Simulation summary

[MACE-MPA-0 (machine-learned potential)] CuIrNi2Al4 [Pmm2]: lowest optical-branch frequency at the BZ center (negative for an imaginary mode) = 55.34 cm⁻¹
[mBEEF] CsHSb₂MoO₉ [P2₁/c], with the lattice vectors of CsHP₂MoO₉: calculated E_g = 2.52 eV
[HSE06 hybrid DFT] CaCu₃O₄ [Cmmm], -1.5% [010] uniaxial strain (remark: doubtful): calculated E_g = 2.62 eV
[DFT-LDA] BiSbSe₃ [C2/m] (remark: without LO-TO splitting): highest-frequency Γ mode without LO–TO splitting = 186 cm⁻¹